Calculated properties

DFT-r2SCAN gives a substitutional rhenium impurity at the silicon site (Re_Si) in RhSi (rhodium silicide) (No. 62) (chemical potentials bounded by the elemental phases or spontaneous vacancy formation, competing compounds not considered) (remark: not checked against measurements) a defect formation energy of dissolved Re, Rh-rich chemical potentials, bulk Re reference of 2.58 eV and a defect formation energy of dissolved Re, Si-rich chemical potentials, bulk Re reference of 4.27 eV.
HSE06 on r2SCAN geometries predicts that the 36 Zn atoms in amorphous phase of In-Ga-Zn-O with 5:1:6 cation stoichiometry (quenched, defect-free, sample ID 5) (remark: such values missed their lab check; a learned potential made the glass) has a mean absolute C_Q(⁶⁷Zn) (all sites) of 22.3 MHz, a magnitude of the ⁶⁷Zn quadrupole coupling constant C_Q averaged over the 3 atoms with 3 O nearest neighbors of 53.7 MHz, a magnitude of the ⁶⁷Zn quadrupole coupling constant C_Q averaged over the 22 atoms with 4 O nearest neighbors of 20.7 MHz and a magnitude of the ⁶⁷Zn quadrupole coupling constant C_Q averaged over the 11 atoms with 5 O nearest neighbors of 17.1 MHz.